Calculated properties

amorphous WO3 surface bearing 4.1 OH groups per square nanometer, a model of the native oxide on W metal, reaction [C4H12NSi]H* + MoCl5 → [C4H12NSi]MoCl4* + HCl at a full inhibitor layer of bis(dimethylamino)dimethylsilane (bound by SiMe2(NMe2)2 + 2 H* → SiC4H13N* + C2H7N; 2.0 per nm²), 1.46 nm² cell, gas at 10 Pa by transition-state theory on r²SCAN+rVV10 (remark: not checked against measurements; a product has no bond to the surface, and might desorb; one patch of a glass that a learned potential made; other bonds change too; the reference layer relaxed to a lower form; with estimated vibrations) → log10 of the reverse rate constant in s⁻¹ (400 °C) 6.7, Arrhenius activation energy of desorption of the gaseous product (400 °C) 0.46 eV, log10 of the prefactor of desorption of the gaseous product in s⁻¹ (400 °C) 14.8, log10 of the rate constant of desorption of the gaseous product in s⁻¹ (400 °C) 11.3
amorphous TiO2 with 4.1 OH per 100 Å² of surface, reaction O-H* + Ru(tmm)(CO)3 → O-Ru(CO)3(tmm·H)* (Ru(tmm)(CO)3 = tricarbonyl(trimethylenemethane)ruthenium) at a full inhibitor layer of 3-hexyne (bound by hexyne + H* → C6H11*; 2.7 per nm²), less one molecule per cell,, 1.46 nm² cell, gas at 10 Pa by transition-state theory on r²SCAN+rVV10 (remark: not checked against measurements; one patch of a glass that a learned potential made; with estimated vibrations) → Arrhenius activation energy of the reaction from the adsorbed state (250 °C) 1.07 eV, log10 of the prefactor of the reaction from the adsorbed state in s⁻¹ (250 °C) 12.2, log10 of the rate constant of the reaction from the adsorbed state in s⁻¹ (250 °C) 1.8, log10 of the reverse rate constant in s⁻¹ (250 °C) 2.1, log10 of the forward rate per site in s⁻¹, ignoring the reverse reaction (250 °C) -5.7
amorphous SiO2 (low density), reaction Si-O + H2O → Si-OH + H-O of one molecule with one Si-O bond, lowest found in a search over such bonds by rev-vdW-DF2 on r²SCAN+rVV10 geometries (remark: barely checked against measurements; the glass is a bond-switching model; probably about 0.2 eV too low, to judge by coupled cluster on molecules) → transition-state energy (relative to the free gas and the empty glass) 0.44 eV
glassy InGaZnO4, O atom (bonded to 2 In and 1 Zn; 3.47 Å from the defect) at interstitial H (charge -1; as H on metal; nearest metals Zn at 1.6 Å, Zn at 1.7 Å, Zn at 3.0 Å, Ga at 3.1 Å and Zn at 3.2 Å) by DFT (r2SCAN) (remark: not checked against measurements; a learned potential made the glass; usually not the lowest form at this charge; without the cell's charged background, about 0.2 eV higher per unit of positive charge; with the core hole its sign may differ) → initial-state O 1s binding-energy shift (relative to its element's mean in the defect-free film) -0.58 eV, initial-state O 1s binding-energy shift (relative to the same atom without the defect) -0.08 eV
the gas-phase reaction RuOF2 → RuOF + F by a collision-limit estimate on PBE0-D3(BJ) with Lindemann falloff (remark: not checked against measurements; a ground state's spin is unsure) → log10 of an upper bound on the rate constant in s⁻¹ (300 °C, in 100 Pa of N2) -23.8
skutterudite rhodium triphosphide, r2SCAN structure by r²SCAN+SOC (remark: its Fermi surface is small, so slight doping could change this greatly) → product ρλ of resistivity and mean free path (constant mean free path) 271 ×10⁻¹⁶ Ω m²
pristine cobalt (0001) substrate, N atom (in C6H18N3Si; bonded to 2 C and Si, and to Co of the surface; one of 2 alike) of reacted SiH(NMe2)3 (split into C6H18N3Si (on Co) and H (on Co)), coverage 1.19 per nm² by PBEsol ΔSCF on r²SCAN+rVV10 geometries (remark: its lab check passed, but had no case like this; other products may be lower) → core-level N 1s binding energy (from the Fermi level, calibrated to one measured line) 398.89 eV
zinc-blende GaP (F-43m), Al migration by the vacancy mechanism, path: the lowest for long-range travel, on Ga's site, paired with a vacancy of Ga, charge -3 by DFT (r2SCAN) (remark: a rival form or path lies close; not checked against measurements) → migration volume (positive if pressure raises the barrier) 0.2 Å³, slope of the migration barrier with tensile biaxial strain in the (001) plane (minimum over orientations) -52 meV/%, slope of the migration barrier with tensile biaxial strain in the (001) plane (maximum over orientations) 98 meV/%, slope of the migration barrier with tensile strain under uniaxial stress along [110] (minimum over orientations) -28 meV/%, slope of the migration barrier with tensile strain under uniaxial stress along [110] (maximum over orientations) 64 meV/%
reaction Rh(C2H4)2(Cp)* + H* → Rh(C2H4)2* + CpH* on Rh(111) by harmonic transition-state theory on RPBE//rev-vdW-DF2 (remark: only an estimate, as no saddle converged) → log10 of the forward rate constant in s⁻¹ (200 °C, per site at unit coverages) 6.6, log10 of the forward rate constant in s⁻¹ (300 °C, per site at unit coverages) 7.8, log10 of the forward rate constant in s⁻¹ (400 °C, per site at unit coverages) 8.6, log10 of the backward rate constant in s⁻¹ (300 °C, per site at unit coverages) 2.0
monoclinic (P21/c) HfO2 with Mg on 6.25% of the cation sites and compensating vacancies on 3.12% of the O sites, clamped to the polar phase's (001) plane at 0% biaxial strain, in its own lowest orientation, one quasi-random Hf30Mg2O62 cell by r²SCAN+rVV10 (remark: not checked against measurements) → mean static permittivity (at fixed strain) 16.5, static permittivity normal to the film (at fixed strain, with its long axis along the film's normal and its twofold axis in the film's plane) 14.4, mean optical permittivity 4.46, lowest principal static permittivity (at fixed strain) 14.2, middle principal static permittivity (at fixed strain) 17.5, highest principal static permittivity (at fixed strain) 17.7
MoO2Cl2 adsorbed on Si0.5Ge0.5(100)-(2×1), with one H on each dimer atom, coverage 0.82 per nm², intact by r²SCAN+rVV10 (remark: one random arrangement of the alloy; at best metastable, as a reacted form is lower in r2SCAN+rVV10) → deformation energy of the surface 0.02 eV, deformation energy of the adsorbate 0.03 eV, interaction energy of the deformed adsorbate and surface -0.52 eV, nonlocal dispersion term of the adsorption energy -0.33 eV, zero-point energy change on adsorption 0.01 eV, highest harmonic wavenumber of the adsorbate 1019 cm-1
zinc-blende InP (F-43m), vacancy of In next to a vacancy of P, charge -1, spin 1/2, about C3v symmetry, nucleus: P with 4 In at 2.56 Å, 6.33 Å from the atom with the most spin, mean of 3 alike by PBEsol on HSE06 geometries (remark: this charge is never the stable one) → net spin on the atom (in its Voronoi cell) 0.008 electrons